Calculated properties

We ran r2SCAN+rVV10 on Sc4BiS2 [Cmcm] and found that its G-modulus is 46 GPa and its elastic modulus (E) is 117 GPa.